Q: What does MACE-MPA-0 (machine-learned potential) give for orthorhombic RuCoAl intermetallic (space group Cmcm)?
A: The E$_f$ is -0.21 eV/atom.

Q: What does vdW-DF2 give for InGaAlTe4 (space group P-4) (P-4 order with 67% unlike pairs) (remark: doubtful: it includes the strain energy of another functional's geometry)?
A: The E$_f$ is -0.31 eV/atom.

Task: estimate the DFT-PBEsol result for cubic Pd$_3$Sn$_7$ intermetallic (space group Im$\bar{3}$m).
Answer: E$_f$ -0.33 eV/atom

Q: What does rev-vdW-DF2 give for In3GaTeSe3 (space group R3m)?
A: The E$_f$ is -0.42 eV/atom.

Q: What does RPA@r2SCAN give for YRu (space group R-3m)?
A: The E$_f$ is 0.06 eV/atom.

Task: estimate the TM result for tetragonal Au$_2$AsPSe$_8$ (space group P$\bar{4}$) (remark: doubtful: it relaxed to a cell whose proportions differ from the given one's by over 8%).
Answer: E$_f$ 0.07 eV/atom

Q: What does DFT-r2SCAN give for K2TeBr6 (space group I4/m)?
A: The E$_f$ is -1.28 eV/atom.

Task: estimate the LAK result for cubic TaPdCuIn intermetallic (space group F$\bar{4}$3m).
Answer: E$_f$ -0.01 eV/atom

Task: estimate the r2SCAN+rVV10 result for trigonal Hf$_4$PtSe$_5$Te$_5$ (space group P3m1).
Answer: E$_f$ -1.08 eV/atom

Q: What does MACE-MPA-0 (machine-learned potential) give for Mg4La2NdAg4 (space group Immm)?
A: The E$_f$ is -0.24 eV/atom.

Q: What does WC give for GeSe (space group Pm-3m)?
A: The E$_f$ is 0.07 eV/atom.
When GeSe (Pnma) is measured, the formation enthalpy is -50.3 kJ/mol (298.15 K).

Q: What does DFT-r2SCAN give for hexagonal CaAg$_2$Al intermetallic (space group P6$_3$/mmc)?
A: The E$_f$ is -0.27 eV/atom.